Simulation summary

## single-silanol-terminated (101) surface of α-cristobalite SiO$_2$ with a hydroxyl density of 4.9 nm⁻², etch step (*CH2)Si(CH3)3 + H2O(g) → *CH3 + Si(CH3)3(OH)(g) (H2O breaking the last Si-C back bond), simulation box with 1.63 nm² in-plane area
transition-state theory on HSE06-D3(BJ)//r2SCAN+rVV10 with a ωB97M-V cluster correction results
remark: r2SCAN+rVV10 missed its lab check on barriers
log10 reaction rate (s⁻¹ per free site, from gas, 1 Torr, 25 °C): -26.4
log10 reaction rate (s⁻¹ per free site, from gas, 1 Torr, 250 °C): -14.7
log10 reaction rate (s⁻¹ per free site, from gas, 1 Torr, 600 °C): -8.4
log10 of the rate constant in s⁻¹ for passage from the adsorbed state through the TS at 25 °C: -24.9
log10 of the rate constant in s⁻¹ for passage from the adsorbed state through the TS at 250 °C: -9.3
log10 of the rate constant in s⁻¹ for passage from the adsorbed state through the TS at 600 °C: -1.0